Computed values

Na3TeF (Pm-3m), +1.5% biaxial strain in (001), no Poisson relaxation | DFT (PBEsol) | hole effective mass (harmonic mean over directions) 0.778 m_e | strain energy 1.680 meV per atom | average in-plane stress (σ_xx + σ_yy)/2 (tensile > 0) 1.073 GPa
C5H8Te3 (C2/c) | rVV10 | hole effective mass (harmonic mean over directions) 1.040 m_e
SnBr2O3S2 (P3121) | r2SCAN+D3(BJ) | hole effective mass (harmonic mean over directions) 1.086 m_e
Cs2InCl5 (P4/mmm), -0.5% [100] uniaxial strain | HSE06 hybrid DFT (remark: doubtful) | hole effective mass (harmonic mean over directions) 1.871 m_e
InGaAlP3 (P3m1) | SCAN | hole effective mass (harmonic mean over directions) 0.276 m_e
CdZnGeSe4 (I-4), -4.5% biaxial strain in the (001) plane, other dimensions held | PBEsol+D3 (remark: doubtful) | hole effective mass (harmonic mean over directions) 0.524 m_e
PAt3 (R-3) | r2SCAN+D3(BJ) | hole effective mass (harmonic mean over directions) 1.586 m_e | Voigt–Reuss–Hill shear modulus 6.29 GPa | Hill-averaged Young's modulus 15.22 GPa | c11 22.47 GPa | c12 5.59 GPa
Sb2Ga2S5Se (C2) | SCAN | hole effective mass (harmonic mean over directions) 0.904 m_e
HfCl4 (P2/c), +2% isotropic strain within the (001) plane | rVV10 (remark: doubtful) | hole effective mass (harmonic mean over directions) 1.587 m_e
KBrCl6 (C2/m) | DFT-LDA (remark: doubtful) | hole effective mass (harmonic mean over directions) 1.191 m_e
RaAgSCl (P4/nmm) | r2SCAN meta-GGA | hole effective mass (harmonic mean over directions) 1.519 m_e | Voigt–Reuss–Hill shear modulus 14.54 GPa | Hill-averaged Young's modulus 39.05 GPa | c11 58.82 GPa | c12 29.45 GPa
wurtzite LiBr, at p = 4.5 GPa | optB88-vdW | hole effective mass (harmonic mean over directions) 0.901 m_e
TiCl2 (Fmm2), +1% isotropic strain within the (010) plane | r2SCAN+D3(BJ) | hole effective mass (harmonic mean over directions) 1.291 m_e | strain energy 2.111 meV per atom | average in-plane stress (σ_xx + σ_yy)/2 (tensile > 0) 1.729 GPa
CdZn3S3Se (P3m1) | WC | hole effective mass (harmonic mean over directions) 0.380 m_e | Voigt–Reuss–Hill shear modulus 22.81 GPa | Hill-averaged Young's modulus 61.53 GPa | c11 101.7 GPa | c12 52.86 GPa
CoRh3Sb4S4 (R3), at the lattice parameters of CoRh3As4S4 | DFT (PBEsol) | hole effective mass (harmonic mean over directions) 0.362 m_e
chalcopyrite MgGeAs2, +1.2% isotropic strain within the (100) plane | GLLB-SC | hole effective mass (harmonic mean over directions) 0.217 m_e